First-principles data

According to r²SCAN, GaCa₂BaO₄F in I4/mcm has a V/N of 13.7 A^3/atom.
At the HSE06 level, CoOF (cobalt(III) oxyfluoride) in P4₁2₁2 (90° spin spiral) shows a calculated E_gap of 1.89 eV.
At the HSE06 level, BeP2 in P21/c shows a min. Be–1NN distance of 2.121 angstrom and a d_max from Be to its first coordination shell of 2.225 angstrom.
At the r²SCAN level, Pb₂La₄O in I4/mmm (at the lattice parameters of La₄Sn₂O) shows a calculated E_gap of 0.00 eV.
According to BLYP, YCuF6 in R-3m (remark: doubtful) has a V/N of 11.8 A^3/atom.
According to r²SCAN, PbSiP2 in I-42d (on the lattice of CdSiP2) has a calculated E_gap of 0.00 eV.
According to r²SCAN, SnGa₂Te in I4̄2d (-1.5% [100] uniaxial strain) has an energy relative to the unstrained structure of 1.050 meV atom⁻¹ and a σ_uniaxial (tensile > 0) of -0.693 GPa.
According to GGA-PBEsol, PdAuPt₄Co₂ in P4mm has a V/N of 14.2 A^3/atom.